Within GW (G₀W₀@r2SCAN), trigonal InSiO3 (space group P-31m) (ε = -3% along [1-100], all other strain components zero) is found to have a theoretical direct band gap of 4.727 eV. Within HSE06@PBE, PbGe3O8 (space group C2/m) (+1.6% uniaxial strain along [010], other dimensions held) is found to have a theoretical direct band gap of 1.795 eV. Within rev-vdW-DF2, cubic perovskite lanthanum manganite is found to have a magnetic moment of 0.69 μB/atom. hexagonal Mg2CuAl (space group P63/mmc) was studied in HSE, where its theoretical band gap equals 0.00 eV.